Simulation summary

Ga₃NiLa (I4mm) was studied in DFT-r2SCAN, where its resistivity at 300 K equals 23.1 μΩ cm.